At the r2SCAN + spin-orbit coupling level, holes in CaSnSiO5 (C2/c) shows a Seebeck coefficient at 300 K and a carrier concentration of 1e+18 cm⁻³ of 713 uV/K, a Seebeck coefficient at 300 K and a carrier concentration of 1e+19 cm⁻³ of 514 uV/K, a Seebeck coefficient at 300 K and a carrier concentration of 1e+20 cm⁻³ of 317 uV/K and a Seebeck coefficient at 300 K and a carrier concentration of 1e+21 cm⁻³ of 127 uV/K. According to r2SCAN and r2SCAN+rVV10, Zn<sub>3</sub>In<sub>2</sub>Se<sub>6</sub> (R3) (remark: signs depend on the cell's orientation) has an electronic term of the EO tensor element r<sub>33</sub> of -4.42 pm/V, an electronic term of the EO tensor element r<sub>13</sub> of 1.25 pm/V, an electronic term of the EO tensor element r<sub>51</sub> of 1.25 pm/V, an electronic term of the EO tensor element r<sub>11</sub> of -0.46 pm/V, an electronic term of the EO tensor element r<sub>41</sub> of 0.00 pm/V and an electronic term of the EO tensor element r<sub>22</sub> of 0.03 pm/V.